When the P–Cl complex (P(S)–Cl(S)) in molybdenite (molybdenum disulfide) (space group P6₃/mmc) is calculated with r2SCAN meta-GGA, the acceptor level (0/−1) above Ev is 1.13 eV.